Simulation summary

Crystal & Symmetry & System & Theory & a-axis phonon thermal conductivity κph [W m-1 K-1] & b-axis lattice thermal conductivity [W m-1 K-1] & Lattice thermal conductivity along [001] [W m-1 K-1] \\
\hline
Ga2Gd4O9 & P2_1/c, monoclinic & at a temperature of 600 K & DFT-r2SCAN & 1.7 & 1.5 & 1.4 \\